## tetragonal Cr₆Ni₁₆Ge₇ (#121)
DFT-PBE results
average volume per atom: 12.5 A^3/atom

## tetragonal Zn₄SSe₂Te (#82), under uniaxial strain of +2.25% in the [100] direction
PET-OMAD-S (machine-learned potential) results
average volume per atom: 23.0 A^3/atom

## trigonal RuRhCo₈ (#156), under uniaxial strain of -2% in the [11-20] direction
DFT-PBE results
average volume per atom: 11.5 A^3/atom

## tetragonal Sn₂CO₂ (#119), under 6 GPa pressure
SevenNet-l3i5 (machine-learned potential) results
average volume per atom: 14.2 A^3/atom